Computed values

Calculations on BiOS2Sb in Cm, no. 8 with DFT-PBEsol (remark: doubtful) yield an electron band mass of 0.25 mₑ.
Calculations on a (11-20)-cut slab of AuPdSbSn (about 8 Å thick, with Pb for the outermost Sn) with DFT-r2SCAN yield an E_vac − E_F of 4.42 eV.
With DFT-r2SCAN, we obtain for a carbon-for-nitrogen substitution (C_N) in Ge3NTi5 in P63/mcm, no. 193 (1 in 4) a unit cell dimension a of 7.501 Å, a unit-cell parameter c of 5.255 Å, a mean dopant-site bond length (CN = 6) of 2.155 Å and a relative variation of the volume per atom of 0.431 %.
Calculations on MoReS2Te2 in Cm, no. 8 with HSE06+D3(BJ) yield a density of states N(E) averaged over approximately E_F ± 0.4 eV of 0.157 states/eV per atom.
Calculations on Bi2CsCuK4 in R-3m, no. 166 with DFT-r2SCAN yield a hole effective mass m_h* harmonically averaged over directions of 0.650 mₑ and a ΔE_mix vs. R-3m Cs5CuBi2 and R-3m K5CuBi2 of -6.713 meV/atom.
With DFT-HSE06, we obtain for Ge2NiPd2Ru in P42/nmc, no. 137 a calculated band gap of 0.00 eV.
With OFR2, we obtain for a cadmium-for-zinc substitution (Cd_Zn) in MgSnZn in Cmc21, no. 36 (1 in 8) a density of states N(E) averaged over approximately E_F ± 0.4 eV of 0.251 states/eV per atom.
Calculations on ordered Rb0.5K0.5AgTe(11-20) surface in P-3m1, no. 164 (9.5 Å film) with DFT-HSE06 yield an ionization potential of 4.87 eV.
Calculations on a neutral vacancy on the palladium sublattice (V_Pd) in BiLa2Pd2 in P4/mbm, no. 127 (30-atom cell) with TASK yield a density of states N(E) averaged over approximately E_F ± 0.4 eV of 0.513 states/eV per atom.
When undoped MgSiO3 (enstatite, Pbca) is measured, the band gap is 8.8 eV (300 K, normal-incidence specular reflectance). With HISS, we obtain for Rh substituting for Mg in MgSiO3 post-perovskite in Cmcm (1 in 12) a calculated largest E_g near the Fermi energy of 4.192 eV, a calculated energy gap between occupied and unoccupied states of 4.192 eV, a total spin moment per cell of 1 μB and a largest on-site spin moment of 0.726 μB.
With DFT-PBEsol, we obtain for the (010) surface of VMo2 in Cmcm (6.5 Å film) an E_vac − E_F of 4.75 eV.
Calculations on Co3Ni2Pd in P3m1, no. 156 with DFT-r2SCAN yield a net magnetization of 1.23 μ_B/atom.
Calculations on Au2PtY in I-4m2, no. 119 with SOGGA yield a density of states N(E) averaged over approximately E_F ± 0.4 eV of 0.333 states/eV per atom.
Calculations on a sulfur-for-selenium substitution (S_Se) (next to 2 Pt and 1 Sn) in PtSe4Sn in C2/m, no. 12 (1 in 24) with rVV10 yield a calculated largest E_g near the Fermi energy of 0.279 eV and a calculated energy gap between occupied and unoccupied states of 0.279 eV.
Calculations on La4PoTe3 in Pm-3m, no. 221 with DFT-r2SCAN yield a D_calc of 6.833 g/cm³, an average nearest-neighbor distance of 3.266 Å, a unit cell dimension a of 6.533 Å, an average distance d_avg from Po to the 6 nearest atoms of 3.266 Å and an average distance d_avg from Te to the 6 nearest atoms of 3.266 Å.
Calculations on Br6KNaTe(11-20) surface in P312, no. 149 (14.7 Å film) with DFT-PBEsol yield an ionization potential of 6.12 eV.
With DFT-PBEsol, we obtain for a (100) film of RuB2 (about 10 Å thick, with Co for the outermost Ru) a density of states N(E) averaged over approximately E_F ± 0.2 eV of 0.308 states/eV per atom.
Calculations on a neutral Au-on-In antisite in Au3In4 in I-43d (28-atom cell, Au-rich) with vdW-DF-C09 (remark: doubtful: it includes the strain energy of another functional's geometry) yield a defect formation enthalpy ΔH_f of 0.21 eV.
Calculations on Pt7V in I4/mmm, no. 139 with MEAM (force field) yield a c44 of 94.10 GPa, a polycrystalline Poisson's ratio ν (Hill average) of 0.367, a longitudinal sound velocity v_l (polycrystalline) of 4.456 km s⁻¹, a polycrystalline shear wave velocity of 2.039 km s⁻¹ and an elastic-constant Debye temperature T_D of 278.9 K.
With DFT-r2SCAN, we obtain for a germanium-for-antimony substitution (Ge_Sb) in CaFe4Sb12 skutterudite (1 in 24) (remark: doubtful) a unit cell dimension a of 9.165 Å, a mean dopant-site bond length (CN = 2) of 2.483 Å and a relative variation of the volume per atom of 0.156 %.
Calculations on AsSn3Te2(001) surface in C2/m, no. 12 (13.1 Å film) with r2SCAN+rVV10 yield an E_vac − E_F of 4.73 eV.
With DFT-PBEsol, we obtain for a neutral vacancy on the lanthanum sublattice (V_La) (site 2 of 2) in La3P2Rh9 in P-3m1, no. 164 (28-atom cell) a density of states N(E) averaged over approximately E_F ± 0.4 eV of 0.785 states/eV per atom.
Calculations on an antimony-for-sulfur substitution (Sb_S) (site 1 of 3) in hexagonal gallium sesquisulfide in P61, no. 169 (1 in 18) with GAM (remark: doubtful) yield a total spin moment per cell of 0.250 μB and a largest on-site spin moment of 0.060 μB.
With DFT-r2SCAN, we obtain for ordered CdS0.75Se0.25(010) surface in C2/m, no. 12 (5.8 Å film) a surface energy of 0.85 J/m^2.
With DFT (LDA), we obtain for CuNiZr2(010) surface in P21/m, no. 11 (8.3 Å film) an E_vac − E_F of 4.07 eV.
Calculations on AgSe4Te in P2/c, no. 13 with DFT-PBEsol yield a minimum nearest-neighbour distance of 2.358 Å.
With DFT-r2SCAN, we obtain for Fe substituting for Ni in YNi4In in F-43m (1 in 16) a density of states N(E) averaged over approximately E_F ± 0.4 eV of 0.730 states/eV per atom, a spin polarization near the Fermi level of -10.29 % and a largest on-site spin moment of 2.942 μB.
With DFT-HSE06, we obtain for ordered PbS0.2Se0.4Te0.4(110) surface in I4mm, no. 107 (8.8 Å film) a surface energy of 0.18 J/m^2.
With DFT-HSE06, we obtain for CoPt(10-10) surface in P-3m1, no. 164 (6.9 Å film) (remark: doubtful: the cells may differ in a second way, such as a distortion that only some of them made, so their differences needn't come from the stated change) a net magnetization of 1.23 μ_B/atom.
Calculations on AuY2Zn(110) surface in Fm-3m, no. 225 (10.0 Å film) with DFT (LDA) (remark: doubtful: it includes the strain energy of another functional's geometry) yield a surface energy of 1.16 J/m^2.
With DFT-HSE06, we obtain for a neutral Cu interstitial in BaCeN2 in P63/mmc (32-atom cell) a calculated largest E_g near the Fermi energy of 1.574 eV and a calculated energy gap between occupied and unoccupied states of 0.000 eV.
With DFT-r2SCAN, we obtain for the (010) surface of Rb2NaMnO4 in P21/m (14.9 Å film) a surface energy of 0.42 J/m^2.